Simulation summary

Within PBEsol ΔSCF on r²SCAN geometries, an added Si atom (bonded to 4 O at 1.63 to 1.67 Å; 2.9 Å into the monoclinic HfO2(001) from the electrode's outer plane) at Si on Hf's site (2.9 Å into the monoclinic HfO2(001) from the electrode's outer plane) in a stack of monoclinic HfO2(001) sandwiched between Ti3AlC(001) electrodes (remark: atoms' shifts narrowly missed their lab check; one small model of the interface; the stack's own moments are left out; the oxide's binding energies are probably too high) is found to have a Si 2p XPS peak position in binding energy (E_F = 0, calibrated to one measured peak) of 103.34 eV.